Simulation summary

Cu(100) with its terrace covered by 8.9 F per nm², etch step *CuF + *F → CuF2(g) (the Cu is an adatom, and takes F from the terrace), simulation cell with a 1.01 nm² cross-section parallel to the surface by r2SCAN+rVV10 (remark: the saddle may be that of another motion) → Cu-F distance at the transition state (a bond that the reaction forms) 3.02 Å, Cu-F distance at the transition state (a bond that the reaction breaks, shorter of two) 2.01 Å, Cu-F distance at the transition state (a bond that the reaction breaks, longer of two) 2.66 Å, lower bound on the transition state's imaginary frequency 57 cm-1